First-principles data

With r2SCAN, we obtain for Pd substituting for Si in zircon (ZrSiO₄) (remark: the spin is unsure) a unpaired electrons (charge -4) of 0.0, a local moment on the Pd atom (charge +1, in its PAW sphere) of 0.39 μB, a local moment on the Pd atom (charge -1, in its PAW sphere) of 0.56 μB and a local moment on the Pd atom (charge -3, in its PAW sphere) of 0.68 μB. Calculations on an added Ga atom in a-Ta₄N (relaxed from the largest voids, mean over sites) with PBEsol on r2SCAN geometries (remark: not checked against measurements; a learned potential made the glass) yield a solution energy (against bulk Ga) of -0.70 eV.